Simulation summary

* Bi2IrO6 (Pc, #7): DFT-r2SCAN average QTAIM atomic volume of Bi 17.3 Å^3, average QTAIM atomic volume of Ir 10.8 Å^3, average QTAIM atomic volume of O 11.9 Å^3
* Ni2Pd (Pnma): DFT-r2SCAN bare plasma frequency ωpl 4.83 eV, rms electron group velocity at EF 3.25 ×10⁵ m/s, ρλ 9.96 ×10⁻¹⁶ Ω m², ħω_p,min 4.34 eV, maximum Drude plasma frequency 5.10 eV, resistivity–mean free path product along the best axis 7.98 ×10⁻¹⁶ Ω m²